Calculated properties

zinc blende beryllium polonide [No. 216] was studied in RPA on RPBE's orbitals, for r2SCAN's lowest face, where its surface energy γ (RPA) equals 0.48 J m-2. Within RPA on RPBE's orbitals, for r2SCAN's lowest face, Be4Nb [No. 139] is found to have a surface energy γ (RPA) of 2.80 J m-2. Within RPA on RPBE's orbitals, for r2SCAN's lowest face, HfTaC2 [R-3m] is found to have a surface energy γ (RPA) of 2.06 J m-2. Within RPA on RPBE's orbitals, for r2SCAN+rVV10's lowest face, AlMgO4Sc [No. 160] is found to have a surface energy γ (RPA) of 1.35 J m-2. C2MoTi [No. 166] was studied in RPA on RPBE's orbitals, for r2SCAN+rVV10's lowest face, where its surface energy γ (RPA) equals 1.77 J m-2. OScZr3 [No. 221] was studied in RPA on RPBE's orbitals, for r2SCAN's lowest face, where its surface energy γ (RPA) equals 1.63 J m-2. Within RPA on RPBE's orbitals, for r2SCAN+rVV10's lowest face, As2CaNi2Zr [No. 164] is found to have a surface energy γ (RPA) of 1.37 J m-2. Y3AlO [Pm-3m] was studied in RPA on RPBE's orbitals, for r2SCAN+rVV10's lowest face, where its surface energy γ (RPA) equals 1.22 J m-2. Within RPA on RPBE's orbitals, for r2SCAN's lowest face, Hf2CN [R-3m] is found to have a surface energy γ (RPA) of 1.98 J m-2. Nowotny–Juza AsLiMg was studied in RPA on RPBE's orbitals, for r2SCAN+rVV10's lowest face, where its surface energy γ (RPA) equals 0.81 J m-2. Al4Os3Pt [No. 123] was studied in RPA on RPBE's orbitals, for r2SCAN's lowest face, where its surface energy γ (RPA) equals 2.44 J m-2. Within RPA on RPBE's orbitals, for r2SCAN+rVV10's lowest face, C2In2TaTi3 [No. 156] is found to have a surface energy γ (RPA) of 2.05 J m-2. K2NiF4-type calcium orthogermanate [No. 139] was studied in RPA on RPBE's orbitals, for r2SCAN+rVV10's lowest face, where its surface energy γ (RPA) equals 1.04 J m-2. HfAu [P4/nmm] was studied in RPA on RPBE's orbitals, for r2SCAN's lowest face, where its surface energy γ (RPA) equals 1.77 J m-2. Within RPA on RPBE's orbitals, for r2SCAN+rVV10's lowest face, wurtzite ZnO [P63mc] is found to have a surface energy γ (RPA) of 1.15 J m-2. Within RPA on RPBE's orbitals, for r2SCAN's lowest face, Li2O [Fm-3m] is found to have a surface energy γ (RPA) of 0.65 J m-2.